crystal  space group  case  method  remark  Ta 4f XPS chemical shift vs. Ta on the Hf site (q = +1) [eV]  initial-state Ta 4f binding-energy shift with respect to the Ta_Hf defect with charge +1 [eV]  final-state contribution to the Ta 4f core-level shift relative to Ta on the Hf site in charge state +1 [eV]
HfZrO4  Pc  Ta on Hf's site next to interstitial O, polar orthorhombic phase, Hf and Zr in alternate (001) planes, charge -1, atom: Ta with 8 O at 1.96 to 2.29 Å, part of the defect  r2SCAN ΔSCF  such values missed their lab check, which had only other elements; the frozen core may make Ta's shifts 10 to 20% too large  -0.51  -0.44  -0.07